Calculated properties

orthorhombic Mn₅GeO₁₂ (Cmmm, No. 65) by r²SCAN -> shear modulus G 127 GPa, modulus of elasticity 327 GPa
rhombohedral magnesium cyanamide (MgCN₂) (R3̄m, No. 166) by r2SCAN+rVV10 -> shear modulus G 27.5 GPa, modulus of elasticity 76 GPa
monoclinic Cs₆K₄Pd₃Pt₂C₁₀ (C2/m, No. 12) by r²SCAN -> shear modulus G 14 GPa, modulus of elasticity 38 GPa
monoclinic Sc₂Ti₂N₃ (C2/m, No. 12) by r²SCAN -> shear modulus G 138 GPa, modulus of elasticity 332 GPa
monoclinic sodium ditungstate (Na₂W₂O₇) (P2₁, No. 4) by r²SCAN -> shear modulus G 46 GPa, modulus of elasticity 112 GPa
Ba2Pb3O8 (C2/m) by r²SCAN -> shear modulus G 28 GPa, modulus of elasticity 75 GPa
monoclinic AlSiO₂N (Cc, No. 9) by r²SCAN -> shear modulus G 66 GPa, modulus of elasticity 167 GPa
tetragonal AgBS₂ (I4̄2d, No. 122) by r2SCAN+rVV10 -> shear modulus G 22 GPa, modulus of elasticity 61 GPa